Calculated properties

DFT (PBEsol) run on In2Ga13Al9N15P9 [P31m, no. 157], closely spaced dopants finished: electronic density of states near the Fermi level (within about 0.4 eV) = 0.110 states/eV per atom
GFN1-xTB (tight binding) run on Zr2AgSe4 [I4_1/amd, no. 141] finished: electronic density of states near the Fermi level (within about 0.4 eV) = 1.938 states/eV per atom
DFT (PBEsol) run on ScMnFeB2 [I-4m2], neutral N interstitial, 25-atom cell finished: electronic density of states near the Fermi level (within about 0.4 eV) = 0.695 states/eV per atom, spin polarization around the Fermi energy = 10.75 %, total spin magnetic moment of the cell = 9.406 μ_B, largest atomic spin magnetic moment = 1.173 μ_B
hybrid DFT (HSE06) run on TaIr2 [Pnma, no. 62], Ta-site Nb, substituted fraction x = 1/8 finished: electronic density of states near the Fermi level (within about 0.4 eV) = 0.345 states/eV per atom